[DD-PBE0 on HSE06 geometries] ordered Hf₀.₅Zr₀.₅O₂ (Pc, #7), vacant O site (VO), polar orthorhombic phase, Hf and Zr in alternate (001) planes, charge -1, spin 1/2, on the O site with 2 Hf and 2 Zr at a mean 2.19 Å, about C1 symmetry, nucleus: O with 2 Hf at 2.04 to 2.12 Å and 1 Zr at 2.15 Å, 4.39 Å from the atom with the most spin: ¹⁷O isotropic hyperfine coupling constant = -7.17 MHz, anisotropic ¹⁷O hyperfine coupling constant b (A∥ = a + 2b) = -2.03 MHz, e²qQ/h for ¹⁷O = 1.38 MHz, Voronoi spin population of the atom = 0.028 electrons
[DFT (r2SCAN)] monoclinic ZrO₂, pair made of Al on the Zr site and a vacant O site (AlZr–VO), charge -1, on the O site with 4 Zr at 2.15 to 2.27 Å, atom: Zr with 6 O at 2.07 to 2.30 Å, 2.1 Å from the defect (remark: the vacancy's electrons may be shared out unevenly): ground-state Bader charge of Zr = 2.12 e, change in Zr Bader charge relative to the perfect crystal = -0.54 e
[HISS] a regular Hf-O bond near the interface of amorphous HfO2 on amorphous InGa3Zn2O8, 3.0 Å into the amorphous HfO2 from interface 1, total charge 0, reaction: Hf-O + H2O → Hf-OH + H-O (remark: one path at one site in one model; a route with other bond changes is lower; an end point may not be fully relaxed; may include a change elsewhere in the stack; the products have a lower arrangement; not checked against measurements): reverse activation energy = 0.70 eV
[ωB97X-D3(BJ)] transition state (TS) of HfI₄(g) + Si(CH₃)(OSiH₃)₃(g) → Hf(CH₃)I₃(g) + SiI(OSiH₃)₃(g), singlet path; second reactant: a molecular model of a methyl; surface modeled: a low-k organosilicate (remark: another of the model's groups binds in the highest saddle, which may lie too low): absolute frequency of the imaginary mode = 150 cm^-1, d(Hf–H) of the additional bond between the reactants = 2.33 Å, bond order (Mayer) of the additional Hf···H bonding interaction between the reactants = 0.13, d(Hf–Si) of the additional bond between the reactants = 2.96 Å, bond order (Mayer) of the additional Hf···Si bonding interaction between the reactants = 0.14, d(Hf–O) of the additional bond between the reactants = 2.25 Å
[DFT (r2SCAN)] polar orthorhombic (Pca21) ZrO₂ with Co on 9.38% of the cation sites and compensating vacancies on 4.69% of the O sites, stress-free, one quasi-random Zr29Co3O61 cell, single domain, axis 1 the long one and 3 along the polarization as counted from fluorite (remark: not checked against measurements): elastic constant C11 = 313 GPa, elastic constant C22 = 347 GPa, elastic constant C33 = 352 GPa, elastic constant C23 = 134 GPa, elastic constant C13 = 112 GPa, elastic constant C12 = 133 GPa
[scalar-relativistic PBE0] an isolated pair of neutral Kr and Xe atoms, lowest electronic state found, relative to the separate atoms (remark: the same calculation in r2SCAN missed its lab check on noble gases' repulsion below 80 eV): pair potential V(r) at r = 1.3 Å = 91.36 eV, pair potential V(r) at r = 1.4 Å = 66.11 eV, pair potential V(r) at r = 1.5 Å = 48.46 eV, pair potential V(r) at r = 1.6 Å = 36.24 eV, pair potential V(r) at r = 1.8 Å = 20.86 eV, pair potential V(r) at r = 2 Å = 11.96 eV
[r2SCAN+rVV10] clean Ru(0001) surface, tetrakis(tert-butoxo)hafnium adsorbed on a full inhibitor layer of butanethiol (bound by BuSH → C4H9S* + ½ H2; 5.7 per nm²), less one molecule per cell,, 1.57 nm² cell: shortest hafnium–hydrogen distance, from the molecule to an inhibitor = 3.46 Å, height of the precursor Hf atom above the topmost heavy atom of the undisturbed layer = 3.4 Å, Q_Bader(adsorbate) = 0.01 e
[DFT (r2SCAN)] zinc-blende-type Al₀.₇₅Sc₀.₂₅N alloyed with Ca and Zr at cation fractions of 2.08% and 2.08%, respectively, stress-free, one quasi-random Al34Sc12ZrCaN48 cell (remark: not checked against measurements): lattice constant a = 4.527 Å
[DFT (r2SCAN)] interstitial O at the coincidence interface of Si-terminated CoSi2(111) with bcc Ta(110), one solute atom per 1.22 nm², matched at 5:8 surface cells, rotated by 24.7°, Ta strained by 0.5% and -1.5% (remark: not checked against measurements; an idealized interface, with no sites tried inside the Ta; the conductor would break within itself first): fracture-surface segregation energy of an interstitial solute relative to bulk CoSi₂, solute on the CoSi₂ side (negative if bound) = -1.57 eV
[optB88-vdW//rev-vdW-DF2] O₃* dissociation to O₂* + O* on O/Ir(111) with an initial coverage of 5.8 O atoms/nm², 1.03 nm² cell (remark: not checked against measurements; an adsorbed state may be short-lived; it may split as it lands): reaction energy E_rxn, non-interacting separate adsorbates = -1.75 eV
[r2SCAN-D4/SMD//B3LYP-D4] aqueous cleavage of the Si-O bond of SiF2-O in the ring SiF2O(SiH2O)4 (a cluster model of SiO2) by water (helped by H3PO4), 3 further explicit waters, etchant at 1 mol/L, associative path (remark: this method missed its lab check; in ωB97M-V/SMD it lies below a neighboring minimum, so is no barrier from that side): G_rel of the 2nd TS (H transfer, 25 °C, reference: reactants at infinite separation) = 33.3 kJ mol⁻¹
[PBE0-D3(BJ)//ωB97X-D3(BJ)] gas-phase ion-pair formation e⁻ + MoCl3(NMe2) → MoCl2(NMe2)⁺ + Cl⁻ + e⁻ (remark: not checked against measurements): E_th (thermochemical, 0 K) = 7.53 eV
[CCSD(T)//ωB97X-D3(BJ)] H atom loss from gaseous AsH₂ to form AsH (remark: not checked against measurements): bond dissociation energy (BDE) at 0 K = 2.90 eV
[harmonic transition-state theory on rev-vdW-DF2] Ta(CH₃O)₃(NH)* dissociation to Ta(CH₃O)₃N* + H* over ε-TaN(101̄1) with N termination (remark: this method missed its lab check on barriers): log10 of the rate constant of the forward reaction in s⁻¹ at 200 °C = 7.1, log10 of the rate constant of the forward reaction in s⁻¹ at 300 °C = 8.2, log10 of the rate constant of the forward reaction in s⁻¹ at 400 °C = 9.0, log10 of the reverse rate constant in s⁻¹ at 300 °C, per site at unit coverages = -1.3
[harmonic transition-state theory on r2SCAN+rVV10//rev-vdW-DF2] the reaction CH3CCH2* → CH2CCH2* + H* on Mo/N-terminated β-Mo2N(001) (remark: the same calculation in rev-vdW-DF2 missed its lab check on barriers): log10 of the rate constant of the forward reaction in s⁻¹ at 200 °C = 11.2, log10 of the rate constant of the forward reaction in s⁻¹ at 300 °C = 11.5, log10 of the rate constant of the forward reaction in s⁻¹ at 400 °C = 11.8, log10 of the reverse rate constant in s⁻¹ at 300 °C, per site at unit coverages = 6.6
[hybrid DFT (HSE06)] zinc-blende Si₀.₅Ge₀.₅ (F4̄3m, #216), Si self-interstitial (Siᵢ), an ordered alloy, charge -1, spin 1/2, about C1 symmetry, nucleus: Si with 4 Ge at 2.38 to 2.40 Å, 5.17 Å from the atom with the most spin, the lower in isotropic coupling's size of 2 such (remark: the state is in doubt; probably depends on the cell's size; the isotropic part lacks core polarization): isotropic part of the ²⁹Si hyperfine tensor = -41.4 MHz, axial component b of the ²⁹Si hyperfine tensor (A∥ = a + 2b) = -0.55 MHz
[r2SCAN-D4//ωB97X-D3(BJ)] the gas-phase ligand exchange Rh(CH2CHCH2)(CO)2 + SiH2Cl2 → RhCl(CO)2 + SiH2ClCH2CHCH2 (remark: not checked against measurements): enthalpy of the singlet transition state for step 2 of 2 relative to the separated reactants at 298 K = 85.3 kJ mol⁻¹
[LAK on r2SCAN geometries] a-InGaZnO₄ model prepared by cooling at 270 K/ps, Zn atom (bonded to 4 O; 2.56 Å from the defect) at interstitial H (charge -1; as H on metal; nearest metals Ga at 1.7 Å, Zn at 1.8 Å, Zn at 2.6 Å, In at 3.0 Å and Ga at 3.1 Å) (remark: such values missed their lab check; a learned potential made the glass; usually not the lowest form at this charge): ⁶⁷Zn C_Q = 16.0 MHz
[ωB97X-D3(BJ)] gaseous GeH2(GeH3), name: (germyl)dihydridogermanium: central-atom Hirshfeld charge q(Ge) = 0.11 e, Hirshfeld partial charge of each terminal H ligand at the Ge center = -0.06 e, Hirshfeld charge on the germyl ligand = 0.01 e, Hirshfeld spin population on the central Ge atom = 0.80, Hirshfeld N_α − N_β for each terminal H on the central Ge = 0.04, Hirshfeld spin population on the germyl ligand = 0.12
[ωB97X-D3(BJ)] transition state of the gas-phase ligand exchange Mo(CH2CHCH2)Cp(CO)2 + SiH2Cl2 → MoCpCl(CO)2 + SiH2ClCH2CHCH2, singlet path: absolute frequency of the imaginary mode = 127 cm^-1, d(C–Cl) of the additional bond between the reactants = 2.55 Å, bond order (Mayer) of the additional C···Cl bonding interaction between the reactants = 0.19, sum of Hirshfeld charges on the atoms of the first reactant = 0.42 e
[LAK on r2SCAN geometries] amorphous InGaZnO_x (In/Ga/Zn molar ratio 3/1/1), In atom (neighbours O at 2.07, 2.11, 2.13, 2.16 and 2.22 Å; nearest metal In at 3.25 Å; 3.79 Å from the defect) at an O vacancy (charge +1; the missing O was bonded to 1 In and 3 Zn; nearest metals In at 2.1 Å, Zn at 2.2 Å, Zn at 2.5 Å, Zn at 2.7 Å and Zn at 3.3 Å) (remark: a learned potential made the glass; it may ionize in a larger cell; this form is never the stable one in HSE06): s-like net spin within the atom's PAW radius = 0.005 electrons, on-site p spin magnetisation within the PAW radius = 0.001 electrons, on-site d spin population (PAW sphere) = 0.000 electrons
[transition-state theory on rev-vdW-DF2//r2SCAN+rVV10] pristine (100) surface of TiN, reaction Ru(tmm)(CO)3 → Ru(tmm)(CO)2* + CO* (Ru(tmm)(CO)3 = tricarbonyl(trimethylenemethane)ruthenium) at a full inhibitor layer of ethanethiol (bound by EtSH → C2H5S* + ½ H2; 5.0 per nm²), less one molecule per cell,, 1.78 nm² cell, gas at 10 Pa (remark: not checked against measurements; a higher saddle may lie on the way; from a constrained structure, not a true saddle; with estimated vibrations): log10 of the net rate per site in s⁻¹ at 150 °C, ignoring competing reactions = -19.5, log10 of the net rate per site in s⁻¹ at 250 °C, ignoring competing reactions = -16.3, log10 of the net rate per site in s⁻¹ at 350 °C, ignoring competing reactions = -14.0
[ωB97M-V//ωB97X-D3(BJ)] gaseous SiHCl2I, name: dichloroiodosilane: weight of I-centered 5p orbitals in the vertical-ionization hole orbital = 90 %, weight of Cl-centered 3p orbitals in the vertical-ionization hole orbital = 8 %, √⟨r²⟩ of the orbital emptied upon vertical ionization = 1.7 Å
[ωB97M-V//ωB97X-D3(BJ)] Rh(CO)⁻ formation through loss of neutral C₂H₄ in DEA to gaseous Rh(C₂H₄)(CO) (remark: not checked against measurements; unsure, as CCSD(T) disagrees): E_th (thermochemical, 0 K) = 0.36 eV